DFT results

MnZn2S3 (I-4m2)
functional: PBE
magnetic moment: 0.00 μB/atom